Computed values

Formula; Case; Theory; Remark; Mean ICOHP per F–Si bond, added F with 1 Si neighbours [eV]; ⟨ICOBI⟩(F–Si), added F, CN_Si = 1
reconstructed α-cristobalite SiO2(101) with NH2, after adsorbing 4.9 HF per nm²; 1.63 nm² slab cell; r2SCAN+rVV10; "from a provisional projection; the surface is metastable, as it has a lower form"; -8.11; 0.59